DFT results

compound & system & method & remark & result \\
\hline
TiN(111), with a full layer of NH in the places of the next N & surface N atom (bonded to H and 3 Ti, and to Hf of the adsorbate; 0.1 Å above the adsorbate-free surface's top heavy atom; one of 2 alike) beside the adsorbed product of the step N-H* + HfCl4 → N-HfCl3* + HCl, coverage 1.08 per nm² & r2SCAN+rVV10 & an idealized termination; the product may have lower forms & length of the N–H bond 1.02 Å; shortest N–Ti bond 2.08 Å; longest N-Ti bond distance 2.17 Å; substrate–adsorbate bond distance d(N–Hf) 2.29 Å \\
gas-phase dissociative electron attachment e⁻ + Hf(OMe)4(OH2) → Hf(OMe)3(OH2)⁻ (as loosely held pieces) + OCH3 & - & B2GP-PLYP-D3(BJ)//ωB97X-D3(BJ) & not checked against measurements & thermochemical threshold at 0 K 4.85 eV \\
β-Si3N4(0001) with 6.0 NH2 and 6.0 NH per nm² & band of the symmetric N-H stretch of hydrogen-bonded NH2 bonded to Si (the higher in wavenumber of 2 such; 2 modes per cell) at the reacting site after the step N-MoF5* + N2H4 → N-MoF4(NHNH2)* + HF (earlier: MoF6 binds at N-H and loses F as HF; one surface proton had also moved), 1.5 nm² cell & PBEsol & such values missed their lab check in r2SCAN+rVV10; the product may have lower forms & harmonic vibrational frequency (intensity-weighted average) 3405 1/cm \\
an isolated pair of neutral Ba and Ta atoms & lowest electronic state found, head-on collision, by centre-of-mass energy & scalar-relativistic ωB97M-V & not checked against measurements & r$_{min}$ at 300 eV 1.011 Å; r$_{min}$ at 1000 eV 0.755 Å; r$_{min}$ at 3000 eV 0.557 Å \\
the reaction SiClCH3* → CH3* + SiCl* on Ru/Si-terminated CsCl-type RuSi(110) & - & harmonic transition-state theory on r2SCAN+rVV10//rev-vdW-DF2 & the same calculation in rev-vdW-DF2 missed its lab check on barriers & log₁₀ of the forward rate constant k$_{f}$ (s⁻¹) at 200 °C -0.2; log₁₀ of the forward rate constant k$_{f}$ (s⁻¹) at 300 °C 2.0; log₁₀ of the forward rate constant k$_{f}$ (s⁻¹) at 400 °C 3.6; lg(k$_{rev}$/s⁻¹) at 300 °C, site-normalised, unit coverages 8.1 \\
reaction cyclo[C(CH2CH3)(SiH2)CHCHCHCH]* → cyclo[C(CH2CH3)(SiH)CHCHCHCH]* + H* on Ni/Si-terminated NiSi(010) (axes b < a < c) & - & r2SCAN+rVV10//rev-vdW-DF2 & the same calculation in rev-vdW-DF2 missed its lab check & E$_{TS}$ − E$_{IS}$, with the adsorbed reactant as initial state 0.27 eV \\
surface reaction RhCl(CO)$_{2}$(ads) + H(ads) → Rh(CO)$_{2}$(ads) + HCl(ads) on the Si-terminated (011) surface of MnP-type RhSi (lattice parameters b < a < c) & - & r2SCAN+rVV10//rev-vdW-DF2 & this method puts whole depositions too far uphill & reaction energy with each species adsorbed separately 0.82 eV \\
gaseous bis(cyclopentadienyl)ruthenium (RuCp2) & C atom (bonded to H, 2 C and Ru; one of 10 alike), isolated molecule & r2SCAN on r2SCAN+rVV10 geometries & - & Bader effective charge of carbon in the ground state -0.07 e; atoms-in-molecules (AIM) charge on C with the core vacancy present and its charge counted -1.21 e \\
bare a-Al$_{2}$O$_{3}$ & surface Al atom (bonded to 3 O, and to C of the adsorbate; 0.2 Å below the adsorbate-free surface's top heavy atom) beside reacted AlMe2Cl (split into C2H6Al (on Al and O) and Cl (on Al)), coverage 0.90 per nm² & PBEsol ΔSCF on r2SCAN+rVV10 geometries & its lab check passed, but had no case like this; one small patch, and a learned potential made the glass; other products may be lower & Al 2p3/2 binding energy shift relative to the substrate peak 0.34 eV \\
free pair of neutral magnesium and niobium atoms & lowest electronic state found, spin-unrestricted & scalar-relativistic LDA & unlike r2SCAN's & difference between the numbers of majority- and minority-spin electrons at 0.45 Å 1; difference between the numbers of majority- and minority-spin electrons at 1.4 Å 1; difference between the numbers of majority- and minority-spin electrons at 1.6 Å 1 \\
F-covered Si(100) at 16.9 F atoms/nm², starting from the clean p(2×2) buckled-dimer surface & 1.18 nm² cell & r2SCAN+rVV10 & a rebuilt layer, which a real surface needn't reach; from a provisional projection & mean ICOHP before the modification step for the back bonds to silicon that remain intact, at a lifted surface silicon atom bonded to 3 of the added fluorine atoms -5.71 eV; mean ICOHP of unbroken backbonds to Si after surface modification (lifted surface Si bound to 3 of the added F atoms) -5.92 eV \\
AlH$_{2}$F* dissociation to AlHF* + H* at the (0001) surface of ruthenium & - & harmonic transition-state theory on RPBE//rev-vdW-DF2 & - & lg(k$_{rev}$/s⁻¹) at 300 °C, site-normalised, unit coverages 12.6; log10 γ at 300 °C, γ = reaction probability per gas-surface collision 0.0 \\
surface decomposition of CH$_{3}$CHCHC* to CH$_{2}$CHCHC* + H* on the Si termination of NbSi$_{2}$(10$\bar{1}$2) & - & optB88-vdW//rev-vdW-DF2 & not checked against measurements & reaction energy with each species adsorbed separately 0.21 eV \\
gas-phase reaction Y(MeCp)3 + H2O → Y(MeCp)2(OH) + MeCpH & - & PBE0-D3(BJ) & not checked against measurements & heat of reaction at 298 K (ΔH, negative if exothermic) 19.1 kJ/mol; entropy of reaction at 298 K and 1 bar 71 J/(mol K) \\
TiBr$_{2}$/γ-TiAl(110) (Al-terminated) & - & rev-vdW-DF2 & this method missed its lab check & formation energy E$_{f}$ with respect to solid titanium and gaseous HBr and H$_{2}$ -3.88 eV \\
amorphous SiO$_{2}$ surface bearing 4.1 OH groups per nm² & reaction [C4H9O3P]H* + Hf(NMe2)4 → [C4H9O3P]Hf(NMe2)3* + HNMe2 (Hf(NMe2)4 = tetrakis(dimethylamido)hafnium) at a full inhibitor layer of butylphosphonic acid (bound by BuPO3H2 + OH* → PC4H10O3* + H2O; 3.4 per nm²), 1.45 nm² cell, gas at 10 Pa & transition-state theory on optB88-vdW//r2SCAN+rVV10 & not checked against measurements; a chelated product may be lower; from a constrained structure, not a true saddle; one patch of a glass that a learned potential made; the slab has a lower form; the top may be a constrained point on the way into the layer; with estimated vibrations & log10 of the rate constant of the reverse reaction in s⁻¹ at 250 °C -5.7 \\